Crystal & Theory & Result \\
\hline
V(110) on LaScO3(100) (orthorhombic perovskite structure) & r²SCAN+rVV10 with HSE06 band edges & n-type Schottky barrier 1.27 eV \\
Fm-3m NaBr(100) on Pm-3m Mg3NF3(100) & r²SCAN+rVV10 with HSE06 band edges & valence band offset ΔE$_{v}$ (positive if lower in Mg$_{3}$NF$_{3}$) -0.449 eV; conduction band offset ΔE$_{c}$ (positive if lower in Mg$_{3}$NF$_{3}$) -0.594 eV \\